Within HSE06+D3, cristobalite-like GeSe2 in I-42d is found to have a calculated bandgap energy of 2.18 eV. When GeSe2 (amorphous) is measured, the optical gap is 2.2 eV (optical absorption).